Compound & Space group & Theory & Computed VBM–CBM gap [eV] \\
\hline
As5In7P2 & R3m & HSE06 hybrid DFT & 0.59 \\